1. bare Ir(111) surface, band of the skeletal bend at CH bonded to two C and Co (mixed with the bend of CH bonded to two C and Co; the higher in wavenumber of 2 such; one mode per cell) at the reacting site after the step CoCp(CO)2 → Co(C5H5)(CO)* + CO*, 1.0 nm² supercell: r2SCAN+rVV10 (remark: such values missed their lab check in r2SCAN+rVV10; the product may have lower forms) harmonic wavenumber 834 cm-1
2. amorphous In-Ga-Zn oxide (In:Ga:Zn = 1:4:1), H atom (of a hydroxyl; nearest O at 0.983 and 1.86 Å; its O has Ga at 1.97 Å (which has 4 O), Ga at 1.97 Å (5 O)) at interstitial H (charge +1; as a hydroxyl; nearest metals Ga at 2.4 Å, Ga at 2.4 Å, Ga at 2.7 Å, In at 3.1 Å and Ga at 3.1 Å): r²SCAN (remark: such values missed their lab check, which had only other elements; a learned potential made the glass) quadrupole coupling C_Q of ²H 0.238 MHz, field-gradient asymmetry η 0.14
3. (101)-oriented α-cristobalite SiO2 with a single-silanol surface concentration of 4.9 × 10¹⁴ cm⁻², W atom (in Cl3H2NW; bonded to N and 3 Cl, and to 2 O of the surface) of the adsorbed product of the step O-WCl4* + NH3 → O-WCl3(NH2)* + HCl (earlier: WCl5 binds at O-H and loses Cl as HCl), adsorbate coverage of 0.61 per nm²: r2SCAN on r2SCAN+rVV10 geometries (remark: the product may have lower forms) Bader charge of W (ground state) 2.46 e, Bader charge of W (with the core hole, counting its charge) 2.25 e, local spin moment of W (ground state) 0.84 μB, local spin moment of W (with the core hole) 0.71 μB, adsorbate's gain of Bader electrons with the core hole (which overstates the charge transfer) 0.32
4. the second transition state in the aqueous oxidation of the Ge-Si bond of GeH(SiH3)2-SiH3 (a cluster model of SiGe) by H2O2 with F⁻, 3 further explicit waters, etchant at 1 mol/L, its parts already together, multistep oxidation; at this point: Ge-O forms, Si-O forms, Ge-Si breaks, O-O breaks and H transfer: B3LYP-D4/C-PCM Ge-Si distance (bond to the leaving group) 3.377 Å, magnitude of the imaginary frequency 506 cm-1, Ge-O distance (forming bond) 2.603 Å, angle between the forming bond and the bond to the leaving group 74 degrees
5. Sr-doped polar orthorhombic Hf0.25Zr0.75O2 (Pca2₁) with Sr on 6.25% of cation sites and charge-compensating vacancies on 3.12% of O sites, zero stress, one Zr23Hf7Sr2O62 SQS supercell, coherent switching, oxygen moving across the cation planes, Pbcm pathway: DFT-LDA (remark: not checked against measurements) switching barrier 124.4 meV per formula unit, energy of the reversed state relative to the start, with the dopants left in place 0.5 meV per formula unit, spontaneous polarization (half the charge switched along c) 62.3 μC/cm²
6. an extra Ge atom in amorphous AlN, Fermi level at mid-gap: r²SCAN (remark: not checked against measurements; a learned potential made the glass; no lower charge was tried) most stable charge state 0.00 e
7. SiO2/Si(001) stack compressed biaxially by 1.5%, Si vacancy (charge -2; 2.1 Å into the Si from the interface; nearest its centre are Si at 1.4 Å, Si at 2.1 Å and Si at 2.1 Å) in a stack: PBEsol on HSE06 geometries (remark: atoms' shifts narrowly missed their lab check; one small model of the interface) initial-state Si 2p binding-energy shift caused by the defect (one atom 3.2 Å from the defect's centre) -0.45 eV, initial-state Si 2p binding-energy shift caused by the defect (one atom 3.5 Å from the defect's centre, the lower in value of 2 sorts there) -0.61 eV, initial-state Si 2p binding-energy shift caused by the defect (one atom 3.5 Å from the defect's centre, the higher in value of 2 sorts there) -0.43 eV, initial-state Si 2p binding-energy shift caused by the defect (one atom 3.6 Å from the defect's centre) -0.60 eV, initial-state Si 2p binding-energy shift caused by the defect (mean over 2 atoms 3.8 Å from the defect's centre) -0.70 eV, initial-state Si 2p binding-energy shift caused by the defect (one atom 3.9 Å from the defect's centre, the lower in value of 2 sorts there) -0.78 eV
8. 4H-SiC [P63mc], Ti on Si's site next to interstitial O, 4H polytype, charge 0, on the C site with 4 Si at 1.88 to 1.90 Å and the Si site with 4 C at 1.88 to 1.89 Å, atom: C with 1 O at 1.41 Å, 2 Si at 1.81 Å and 1 Ti at 2.04 Å, 1.4 Å from the defect: HSE06 ΔSCF on r2SCAN geometries (remark: such values missed their lab check) core-level C 1s binding-energy shift (relative to the same site in the perfect crystal) 0.69 eV, core-level C 1s binding-energy shift (relative to the mean over C's sites in the perfect crystal) 0.67 eV
9. amorphous 1:1:4 indium-gallium-zinc oxide, O atom (bonded to 2 In and 2 Zn; 3.10 Å from the defect) at interstitial H (charge -1; as a hydroxyl; nearest metals Zn at 2.5 Å, In at 2.6 Å, Zn at 2.9 Å, In at 2.9 Å and Zn at 3.4 Å): r²SCAN (remark: not checked against measurements; a learned potential made the glass; metals trap two of the electrons, and in HSE06 such forms are almost never as stable as charge +1; includes a lasting rearrangement of the glass; without the cell's charged background, about 0.2 eV higher per unit of positive charge; with the core hole its sign may differ) initial-state O 1s binding-energy shift (relative to its element's mean in the defect-free film) -0.23 eV, initial-state O 1s binding-energy shift (relative to the same atom without the defect) -0.02 eV
10. 4-layer stack of WSi2N4 in AbBcBbA CaAbAaC AbBcBbA BcCaCcB stacking, site letters run upward through the stack, cations lowercase and anions uppercase: rev-vdW-DF2 with spin-orbit coupling (remark: not checked against measurements) valence band maximum relative to the vacuum above (at Γ) -5.060 eV, share of the valence band maximum on layer 1 from the bottom 6 %, share of the valence band maximum on layer 2 from the bottom 87 %, share of the valence band maximum on layer 3 from the bottom 7 %, share of the valence band maximum on layer 4 from the bottom 0.00 %, conduction band minimum relative to the vacuum above (at K) -3.319 eV
11. amorphous indium-gallium oxide (1:5 In:Ga), Ga atom (bonded to 5 O; 3.45 Å from the defect) at an O vacancy holding one H (charge +1; as H on metal; the missing O was bonded to 1 In and 2 Ga; nearest metals Ga at 2.0 Å, In at 2.1 Å, Ga at 3.0 Å, Ga at 3.1 Å and Ga at 3.6 Å): r²SCAN (remark: such values missed their lab check; a learned potential made the glass) quadrupole coupling C_Q of ⁷¹Ga 12.4 MHz, field-gradient asymmetry η 0.39
12. cubic zinc-blende AlN with 4.17% of the cations substituted by Li and 4.17% by P, cell and ions relaxed to zero stress, single Al44Li2P2N48 SQS cell: r2SCAN+rVV10 effective coordination number of N 3.8, mean bond length of N 1.871 Å